Cu5S (C2/m); DFT (PBEsol); mean first-shell distance ⟨R⟩ for the Cu site: 2.638 angstrom